Simulation summary

We ran PET-OMat-S (machine-learned potential) on TaSi$_5$C$_6$ [P31m] and found that its shear modulus (VRH average) is 132.1 GPa, its Hill-averaged Young's modulus is 324.2 GPa, its C11 is 390.7 GPa, its C12 is 108.9 GPa, its C13 is 97.68 GPa and its C33 is 393.3 GPa.